Simulation summary

compound	symmetry	functional	result
C4H12N2S2Zn	No. 15	r2SCAN+rVV10	electrons per atom (filled shells, N 2p) 4.1; band centre from the valence band top (filled shells, N 2p) -5.67 eV; electrons per atom (filled shells, H 1s) 0.6; band centre from the valence band top (filled shells, H 1s) -5.92 eV; electrons per atom (filled shells, Zn 3d) 10; band centre from the valence band top (filled shells, Zn 3d) -5.40 eV
MgCo2(PO4)2F2	No. 2	r2SCAN+U	electrons per atom (filled shells, Co 3d) 6.7; band centre from the valence band top (filled shells, Co 3d) -4.94 eV; electrons per atom (filled shells, P 3p) 1.0; band centre from the valence band top (filled shells, P 3p) -5.03 eV; electrons per atom (filled shells, O 2p) 5.1; band centre from the valence band top (filled shells, O 2p) -2.90 eV